First-principles data

[r²SCAN on r²SCAN+rVV10 geometries] amorphous SiO2 surface with Si-CH3 species at an areal density of 4.1 nm⁻², O atom (in a molecule with no bond to the surface; bonded to C) of intact adsorbed benzaldehyde, adsorbed at a surface density of 0.69 × 10¹⁴ per cm² (remark: one small patch, and a learned potential made the glass; at best metastable, as a reacted form is lower): Bader charge of O (ground state) = -1.14 e, Bader charge of O (with the core hole, counting its charge) = -0.68 e, adsorbate's gain of Bader electrons with the core hole (which overstates the charge transfer) = 0.08
[DFT-r2SCAN] monoclinic hafnium oxide (P2_1/c), Zr_{Hf}-H_{i}, net charge -1 e: Bader charge of O (mean over 2 atoms 3.0 Å from the defect's centre) = -1.35 e, Bader charge of O (mean over 2 atoms 3.2 Å from the defect's centre) = -1.35 e, Bader charge of Hf (one atom 3.3 Å from the defect's centre) = 2.64 e, Bader charge of O (one atom 3.4 Å from the defect's centre) = -1.30 e, Bader charge of O (one atom 3.5 Å from the defect's centre) = -1.30 e, Bader charge of Hf (one atom 3.6 Å from the defect's centre) = 2.64 e